DFT results

Zr2Co0.25Ir0.75 in I4/mcm, disordered solid solution by DFT (r2SCAN) => mixing enthalpy 0.1 meV atom⁻¹, regular-solution interaction parameter 0.001 eV per shared site, net spin magnetization 0.00 Bohr magnetons per atom, D_calc 9.47 g/cm3, volume in excess of the Vegard's law prediction 0.2 %
YMgIn0.524Al0.476 in P-62m, disordered solid solution by DFT (r2SCAN) => mixing enthalpy 1.8 meV atom⁻¹, regular-solution interaction parameter 0.021 eV per shared site, D_calc 4.19 g/cm3, volume in excess of the Vegard's law prediction 0.0 %
Y2O2.812Se0.188 in Ia-3, disordered solid solution by DFT (r2SCAN) => mixing enthalpy 91.4 meV atom⁻¹, regular-solution interaction parameter 2.599 eV per shared site, D_calc 5.05 g/cm3, volume in excess of the Vegard's law prediction -0.1 %
Nb0.25Sc0.75B2 in P6/mmm, random alloy by DFT (r2SCAN) => mixing enthalpy -73.9 meV atom⁻¹, regular-solution interaction parameter -1.182 eV per shared site, D_calc 4.47 g/cm3, volume in excess of the Vegard's law prediction -1.2 %